{"formula": "rhombohedral BiSbSe3", "sg": "No. 160", "case": "ultrathin sheet, 1 ML", "xc": "PBE+D3(BJ)", "nearest-neighbor distance averaged over all atoms [Å]": 2.860, "thickness t measured between outermost atomic centres [Å]": 6.976, "lattice constant a [Å]": 4.063}
{"formula": "hexagonal Lu3Sc5Te", "sg": "No. 189", "xc": "WC", "remark": "doubtful: it includes the strain energy of another functional's geometry", "E_mix (ref. Lu8Te and Sc8Te, both P-62m) [meV per atom]": 0.264}
{"formula": "tetragonal LaRu2Al2B", "sg": "No. 123", "case": "substitutional carbon impurity at the boron site, 12.5% C substitution", "xc": "GGA-PBE", "electronic density of states near the Fermi level (within about 0.4 eV) [states/eV per atom]": 0.409}
{"formula": "KNaZn2F6", "sg": "Fm-3m", "xc": "vdW-DF-C09", "bulk elastic modulus [GPa]": 82}
{"formula": "Zr2InC MAX phase", "case": "substitutional tin impurity at the indium site, substituted fraction x = 1/8", "xc": "GGA-PBEsol", "electronic density of states near the Fermi level (within about 0.4 eV) [states/eV per atom]": 0.310}
{"formula": "orthorhombic CuInAl", "sg": "No. 69", "xc": "PET-MAD-S 1.6 (machine-learned potential)", "G_VRH [GPa]": 23.88, "aggregate Young's modulus Y (VRH) [GPa]": 65.76}
{"formula": "orthorhombic Ti2Mo2CN", "sg": "No. 44", "case": "(100) facet, 6.3 Å slab", "xc": "GGA-PBE", "E_surf [J/m²]": 2.01}
{"formula": "orthorhombic MnCoPd2", "sg": "No. 47", "case": "(110) facet, 4.4 Å slab", "xc": "revPBE", "electronic density of states near the Fermi level (within about 0.2 eV) [states/eV per atom]": 0.974, "spin polarisation in the vicinity of the Fermi level [%]": -60.06, "highest spin magnetic moment among all atomic sites [μB]": 3.995}
{"formula": "cubic ZrNi2", "sg": "No. 227", "case": "neutral zirconium vacancy, supercell of 24 atoms", "xc": "GGA-PBE", "mean outward displacement of first-shell atoms from the defect site [Å]": -0.070, "maximum host-atom displacement Δr_max [Å]": 0.549}
{"formula": "rhombohedral InBP2", "sg": "No. 160", "case": "neutral phosphorus-on-indium antisite defect, vs. pure elements, 28 atoms/cell", "xc": "GGA-PBEsol", "formation enthalpy [eV]": -0.65}
{"formula": "cubic NbNiSi", "sg": "No. 216", "case": "(110) facet, 6.0 Å slab", "xc": "GGA-PBEsol", "electronic density of states near the Fermi level (within about 0.2 eV) [states/eV per atom]": 0.557}
{"formula": "MgCd2O3", "sg": "P-3m1", "case": "(10-10) surface, 11.2 Å film", "xc": "GGA-PBEsol", "E_surf [J/m²]": 2.18}